DFT results

Calculations on trigonal CrRh2Ir4 intermetallic (space group P-31m, trigonal) with DFT (r2SCAN) yield a mean atomic volume of 14 Å³/atom.
Calculations on cubic Mg6SnO8 (magnesium tin oxide) (space group P4_332, cubic) with hybrid DFT (HSE06) yield a net magnetic moment μ of 0.0 Bohr magnetons per atom.
With r²SCAN+U, we obtain for rhombohedral Ni5SiO7 (space group R3m, rhombohedral) a mean atomic volume of 9 Å³/atom.
With r²SCAN+U+rVV10, we obtain for triclinic WMoO6 (tungsten molybdenum oxide) (space group P-1, triclinic) a compression modulus of 50 GPa.
With DFT (r2SCAN), we obtain for tetragonal Hf8PdZn2Tl2 intermetallic (space group I4/mmm, tetragonal) a mean atomic volume of 21 Å³/atom.
Calculations on tetragonal K2Hf4Sb4ON (space group P4/mmm, tetragonal) with DFT (r2SCAN) yield a net magnetic moment μ of 0.0 Bohr magnetons per atom.
With DFT (r2SCAN), we obtain for the (211) facet of cubic MoCoGe (molybdenum cobalt germanide) (space group F-43m, cubic) a surface energy per unit area of 1.9 J m-2.
Calculations on MoPd2 (space group C2/m) with DFT (r2SCAN) yield a net magnetic moment μ of 0.0 Bohr magnetons per atom.
With r²SCAN+D4, we obtain for rhombohedral Ga2SbSe2 (space group R-3m, rhombohedral) a net magnetic moment μ of 0.0 Bohr magnetons per atom.
Calculations on HgZn3Te4 (space group I-42m) with r²SCAN+rVV10 yield a formation energy of -0.4 eV atom⁻¹.
Calculations on CsCdIn2As3 (space group P42/mmc) with DFT (r2SCAN) yield a compression modulus of 43 GPa.
Calculations on rhombohedral CuZnSe2 (copper zinc selenide) (space group R3m, rhombohedral) with optB86b-vdW yield a crystallographic density D_x of 5.50 g/cm3, an energy above the convex hull of competing phases of 37 meV per atom and a density of states at the Fermi level of 0.48 per eV per atom.
Calculations on Sc2Te (space group Pnma) with DFT (r2SCAN) yield a net magnetic moment μ of 0.0 Bohr magnetons per atom.
Calculations on a dilute solid solution of copper in orthorhombic ReIr intermetallic (space group Pmma, orthorhombic) with DFT (r2SCAN) yield a copper heat of solution of 0.81 eV, an enthalpy of solution of Cu at saturation of 0.81 eV, a misfit volume of Cu of -1.6 Å^3 and a heat of solution at saturation minus that from the element of 0.00 eV.
With DFT (LDA), we obtain for trigonal Pt10Au3Hg2B2 (platinum gold mercury boride) (space group P31m, trigonal) a compression modulus of 235 GPa.
Calculations on marcasite-type cobalt pernitride with DFT (r2SCAN) (remark: the magnetic order is undecided) yield a highest magnetic moment on any atom of 0.54 μB, a μ_0M_s of 0.30 T, an abs((N_↑ − N_↓)/(N_↑ + N_↓)) at E_F of 5 % and an energetic preference for ferromagnetism over the lowest-lying alternative ordering of 8 meV per magnetic atom.
With DFT (r2SCAN), we obtain for Ni3Pt8Zn (space group P-3m1) a mean atomic volume of 14 Å³/atom.
Calculations on BaSrRhTaO6 (space group F-43m) with DFT (r2SCAN) yield a net magnetic moment μ of 0.0 Bohr magnetons per atom.
With DFT (r2SCAN), we obtain for Li4CaSi2S2 (space group P-3m1) a mean atomic volume of 18 Å³/atom.
With DFT (r2SCAN), we obtain for orthorhombic HfSnO4 (hafnium tin oxide) (space group Pmma, orthorhombic) a net magnetic moment μ of 0.0 Bohr magnetons per atom.
With DFT (r2SCAN), we obtain for tetragonal Ni2Pt intermetallic (space group I4_1/amd, tetragonal) a highest magnetic moment on any atom of 0.96 μB, a μ_0M_s of 0.66 T, an abs((N_↑ − N_↓)/(N_↑ + N_↓)) at E_F of 80 % and an energetic preference for ferromagnetism over the lowest-lying alternative ordering of 40 meV per magnetic atom.
Calculations on a (32-1)-oriented monoclinic Ba3Ge2S2 surface (space group P2/c, monoclinic) with DFT (r2SCAN) yield a surface energy per unit area of 0.5 J m-2.
With DFT (r2SCAN), we obtain for tetragonal Ba5Sn2O9 (barium tin oxide) (space group I4/mmm, tetragonal) a crystallographic density D_x of 6.46 g/cm3, an energy above the convex hull of competing phases of 6 meV per atom and a crystal binding energy relative to isolated atoms of 5.27 eV atom⁻¹.
Calculations on the (113) facet of tetragonal Hf2Ru4SnGe (hafnium ruthenium tin germanide) (space group P4/mmm, tetragonal) with DFT (r2SCAN) yield a surface energy per unit area of 2.4 J m-2.
With DFT (r2SCAN), we obtain for trigonal Ba2Zr7O16 (barium zirconium oxide) (space group P-31c, trigonal) a net magnetic moment μ of 0.0 Bohr magnetons per atom.
With r²SCAN+rVV10, we obtain for YCu3I6 (space group Pmn21) a formation energy of -0.7 eV atom⁻¹.
Calculations on monoclinic Zn2Be3Te5 (zinc beryllium telluride) (space group P2_1, monoclinic) with DFT (r2SCAN) yield a mean atomic volume of 25 Å³/atom.
Calculations on monoclinic aluminum antimonate (space group P2_1/c, monoclinic) with PBE0 yield a calculated E_g of 4.7 eV.
With DFT (r2SCAN), we obtain for a neutral vacant Ga site in orthorhombic Zr2AuGa intermetallic (space group Amm2, orthorhombic) a change in total supercell magnetisation on introducing a vacancy of 0.00 μB.
Calculations on trigonal CaZn2As2 (calcium zinc arsenide) (space group P-3m1, trigonal) with r²SCAN+rVV10 yield a compression modulus of 68 GPa.
Calculations on the (10-10) facet of trigonal Co20TaSe42 (cobalt tantalum selenide) (space group P-3, trigonal) (no spin) with r²SCAN+rVV10 yield a surface energy per unit area of 1.0 J m-2.
Calculations on a (11-21)-oriented C40 vanadium disilicide surface (space group P6_222, hexagonal) with DFT (r2SCAN) yield a surface energy per unit area of 2.0 J m-2.